{"formula": "Σ3 (112)[1-10] symmetric tilt grain boundary in fcc Rh", "xc": "r²SCAN", "d_min(Rh-Rh) [Å]": 2.59}